HSE06@PBE run on paraelectric LiNbO3, ε_[1-100] = +1%, uniaxial finished: calculated band gap = 4.52 eV [expt.: unstrained LiNbO3 (R3c): band gap 4.0 eV (approximate value)]